r2SCAN gives a (010)-oriented surface of ordered In<sub>0.8</sub>Ga<sub>0.2</sub>P<sub>0.2</sub>Sb<sub>0.8</sub> in Cm (4.5-Å-thick slab) an ionization potential (IP) of 5.11 eV.